{"formula": "UBiBaRbO7", "sg": "Imma", "xc": "the learned potential PET-OMATPES, at its own relaxed structure and not DFT's", "V0 (MLIP-relaxed structure) [Å3/atom]": 17.02, "MLIP formation energy (MLIP-relaxed structures) [eV atom⁻¹]": -2.489, "ML-potential decomposition energy (negative if stable, all structures relaxed with the same potential) [meV per atom]": -8}
{"formula": "UBiPbRbO7", "sg": "Imma", "xc": "the learned potential PET-OMATPES, at its own relaxed structure and not DFT's", "V0 (MLIP-relaxed structure) [Å3/atom]": 16.44, "MLIP formation energy (MLIP-relaxed structures) [eV atom⁻¹]": -2.070, "ML-potential decomposition energy (negative if stable, all structures relaxed with the same potential) [meV per atom]": 44}
{"formula": "KBaBiUO7", "sg": "Imma", "xc": "the learned potential PET-OMATPES, at its own relaxed structure and not DFT's", "V0 (MLIP-relaxed structure) [Å3/atom]": 16.36, "MLIP formation energy (MLIP-relaxed structures) [eV atom⁻¹]": -2.478, "ML-potential decomposition energy (negative if stable, all structures relaxed with the same potential) [meV per atom]": 10}